Task: estimate the CCSD(T)//ωB97X-D3(BJ) result for the gas-phase protolysis SiBr3NH2 + NH3 → SiBr2(NH2)2 + HBr (remark: the same calculation in ωB97M-V missed its lab check on activation energies; its basis overbinds saddles with such heavy atoms, so the barrier is probably too low).
Answer: activation enthalpy ΔH‡ at 298 K for the singlet pathway from isolated reactants 18.6 kJ/mol

Q: What does PW6B95-D3(BJ)//ωB97X-D3(BJ) give for the bimolecular oxidative-addition reaction between RuH2(PF3)3(g) and SiH2Cl2(g) producing RuH2(SiH2Cl)Cl(PF3)3(g) (remark: the same calculation in ωB97M-V missed its lab check on activation energies)?
A: The activation enthalpy ΔH‡ at 298 K for the singlet pathway from isolated reactants is -29.3 kJ/mol.

Task: estimate the CCSD(T)//ωB97X-D3(BJ) result for the gas-phase conversion of WCl6 to W(PH2)Cl5 via protonolysis by PH3 with release of HCl (remark: the same calculation in ωB97M-V missed its lab check on activation energies; its basis overbinds saddles with such heavy atoms, so the barrier is probably too low).
Answer: activation enthalpy ΔH‡ at 298 K for the singlet pathway from isolated reactants 118.0 kJ/mol

Q: What does ωB97M-V//ωB97X-D3(BJ) give for the gas-phase protolysis Ru(Me-amd)2(CO)2 + HCOOH → Ru(Me-amd)(HCOO)(CO)2 + HMe-amd (HMe-amd: N,N'-dimethylacetamidine, Me-amd: N,N'-dimethylacetamidinate) (remark: this method missed its lab check on activation energies)?
A: The activation enthalpy ΔH‡ at 298 K for the singlet pathway from isolated reactants is 7.6 kJ/mol.

Task: estimate the PBE0-D3(BJ)//ωB97X-D3(BJ) result for the gas-phase conversion of TiI4 to Ti(PH2)I3 via protonolysis by PH3 with release of HI (remark: the same calculation in ωB97M-V missed its lab check on activation energies).
Answer: activation enthalpy ΔH‡ at 298 K for the singlet pathway from isolated reactants 122.8 kJ/mol

Q: What does ωB97M-V//ωB97X-D3(BJ) give for the gas-phase protolysis Rh(EtCp)(chd) + CH3OH → Rh(CH3O)(chd) + EtCpH (EtCpH: 1-ethylcyclopentadiene, chd: 1,3-cyclohexadiene) (remark: this method missed its lab check on activation energies; the saddle lies below the separated products)?
A: The activation enthalpy ΔH‡ at 298 K for the singlet pathway from isolated reactants is 131.5 kJ/mol.

Task: estimate the PW6B95-D3(BJ)//ωB97X-D3(BJ) result for the vapor-phase conversion of In(CH3)3 and GeH4 into InH(CH3)2 and GeH3CH3 by exchange of ligands (remark: not checked against measurements).
Answer: activation enthalpy ΔH‡ at 298 K for the singlet pathway from isolated reactants 137.2 kJ/mol

Task: estimate the r²SCAN-D4//ωB97X-D3(BJ) result for the abstraction reaction ScCl3 + GeH3 → ScCl2 + GeH3Cl in the gas phase (remark: the same calculation in ωB97M-V missed its lab check on activation energies; the saddle lies below the separated products).
Answer: activation enthalpy at 298 K relative to the separated reactants on the doublet surface 9.1 kJ/mol

Task: estimate the r²SCAN-D4//ωB97X-D3(BJ) result for the gas-phase reaction CrO2Cl2 + SiH3N(CH3)2 → CrO2(N(CH3)2)Cl + SiH3Cl (remark: not checked against measurements).
Answer: activation enthalpy ΔH‡ at 298 K for the singlet pathway from isolated reactants 24.0 kJ/mol

Q: What does ωB97M-V//ωB97X-D3(BJ) give for the gas-phase conversion of NbCl4I to NbCl3I2 via protonolysis by HI with release of HCl (remark: this method missed its lab check on activation energies)?
A: The activation enthalpy ΔH‡ at 298 K for the singlet pathway from isolated reactants is 32.9 kJ/mol.

Task: estimate the PW6B95-D3(BJ)//ωB97X-D3(BJ) result for the bimolecular oxidative-addition reaction between MoI4(g) and H2(g) producing MoH2I4(g) (remark: the same calculation in ωB97M-V missed its lab check on activation energies; the saddle lies below the product).
Answer: activation enthalpy ΔH‡ at 298 K for the singlet pathway from isolated reactants 106.2 kJ/mol

Task: estimate the r²SCAN-D4//ωB97X-D3(BJ) result for the gas-phase conversion of MoOCl3 to MoO(NH2NH)Cl2 via protonolysis by N2H4 with release of HCl (remark: the same calculation in ωB97M-V missed its lab check on activation energies; the saddle lies below the separated products).
Answer: activation enthalpy at 298 K relative to the separated reactants on the doublet surface -40.0 kJ/mol

Q: What does r²SCAN-D4//ωB97X-D3(BJ) give for the gas-phase abstraction Ti(CH3)Cl3 + Cl → Ti(CH2)Cl3 + HCl (remark: the same calculation in ωB97M-V missed its lab check on activation energies; the saddle lies below the separated products)?
A: The activation enthalpy at 298 K relative to the separated reactants on the doublet surface is -37.4 kJ/mol.

Q: What does r²SCAN-D4//ωB97X-D3(BJ) give for the gas-phase oxidative addition Ru(C2H5)Cp(CO) + HF → RuH(C2H5)CpF(CO) (remark: the same calculation in ωB97M-V missed its lab check on activation energies; part of the path wasn't followed, so the barrier may be higher)?
A: The activation enthalpy ΔH‡ at 298 K for the singlet pathway from isolated reactants is 53.9 kJ/mol.

Q: What does r²SCAN-D4//ωB97X-D3(BJ) give for the gas-phase conversion of Al(CH3)I2 to AlI3 via protonolysis by HI with release of CH4 (remark: the same calculation in ωB97M-V missed its lab check on activation energies)?
A: The activation enthalpy ΔH‡ at 298 K for the singlet pathway from isolated reactants is 4.1 kJ/mol.

Task: estimate the ωB97M-V//ωB97X-D3(BJ) result for the gas-phase oxidative addition RhH(CO)3 + Si2H6 → RhH(SiH3)2(CO)3 (remark: this method missed its lab check on activation energies).
Answer: activation enthalpy ΔH‡ at 298 K for the singlet pathway from isolated reactants 17.1 kJ/mol